First-principles data

Q: What does DFT-r2SCAN give for CdSrSi (No. 194)?
A: The product of resistivity and electron mean free path along the least favourable axis is 423 ×10⁻¹⁶ Ω m².